| Crystal | Symmetry | Theory | Remark | Result |
|---|---|---|---|---|
| CsLiHfBr4Cl2 | #5 | SG4 | - | mean electronic dielectric constant ε_∞ 2.889; zero-frequency electronic refractive index (directional average) 1.700 |
| KLiF2 | R-3m | PBEsol | - | mean electronic dielectric constant ε_∞ 1.726; zero-frequency electronic refractive index (directional average) 1.314; optical anisotropy Δn (n_e − n_o) -0.017 |
| CdAsS2Br | #12 | r²SCAN | doubtful | mean electronic dielectric constant ε_∞ 7.329; zero-frequency electronic refractive index (directional average) 2.707 |
| MgAu2Se4 | #88 | PBEsol | doubtful | mean electronic dielectric constant ε_∞ 18.65; zero-frequency electronic refractive index (directional average) 4.318 |
| Ge3Ga3Sb3Se2S | #157 | r2SCAN+D3(BJ)-ATM | doubtful | mean electronic dielectric constant ε_∞ 10.16; zero-frequency electronic refractive index (directional average) 3.188 |
| AgAsN2 | #122 | r²SCAN | doubtful | mean electronic dielectric constant ε_∞ 6.762; zero-frequency electronic refractive index (directional average) 2.600 |
| CdZnAl2In2O8 | Cm | PBEsol | doubtful | mean electronic dielectric constant ε_∞ 4.360; zero-frequency electronic refractive index (directional average) 2.088 |
| AuIrO2 | #194 | SG4 | doubtful | mean electronic dielectric constant ε_∞ 13.57; zero-frequency electronic refractive index (directional average) 3.683 |